Computed values

Task: estimate the HSE06 result for MoN2 (space group P-6m2, No. 187) (at a pressure of 5 GPa).
Answer: computed lowest direct band-gap energy E_dir 1.821 eV